{"compound": "tetragonal ordered In₀.₈Ga₀.₂As", "space_group": "I4̄", "method": "LDA", "remark": "doubtful: it includes the strain energy of another functional's geometry", "formation enthalpy [eV/atom]": -0.2}
{"compound": "trigonal RbNiO₆I", "space_group": "P312", "method": "LDA+U", "Voigt–Reuss–Hill shear modulus [GPa]": 29.55, "E_VRH [GPa]": 77.48, "single-crystal elastic constant C11 [GPa]": 163.1, "single-crystal elastic constant C12 [GPa]": 79.00, "single-crystal elastic constant C13 [GPa]": 32.02}